DFT results

When Cu replacing Cd (CuCd) in zinc-blende CdTe [F-43m] (charge -1, atom: Te with 1 Cu at 2.61 Å and 3 Cd at 2.82 Å, 2.6 Å from the defect) is calculated with PBEsol ΔSCF on r²SCAN geometries (remark: such values missed their lab check, which had only other elements), the Te 3d binding energy shift with respect to the pristine bulk is -0.36 eV.